We ran DD-PBE0 on HSE06 geometries on S on P's site next to a vacancy of In in zinc-blende InP [F-43m] (charge 0, spin 1, about Cs symmetry, nucleus: P with 4 In at 2.56 to 2.57 Å, 4.07 Å from the atom with the most spin, mean of 2 alike) (remark: the ground state is unsure; the isotropic part lacks core polarization) and found that its isotropic component of the phosphorus-31 hyperfine tensor is 14.6 MHz and its ³¹P dipolar HFC A_dip (A∥ = A_iso + 2A_dip) is 8.46 MHz. We ran PBEsol on HSE06 geometries on a gallium-site vacancy complexed with a substitutional silicon impurity at the gallium site (V_Ga–Si_Ga) in gallium phosphide (GaP) (charge 0, spin 1, about Cs symmetry, nucleus: P with 4 Ga at 2.36 to 2.39 Å, 3.85 Å from the atom with the most spin, mean of 2 alike) (remark: the isotropic part lacks core polarization; in a test radical the isotropic part was over 25% off the all-electron value) and found that its isotropic component of the phosphorus-31 hyperfine tensor is 17.5 MHz and its ³¹P dipolar HFC A_dip (A∥ = A_iso + 2A_dip) is 7.37 MHz.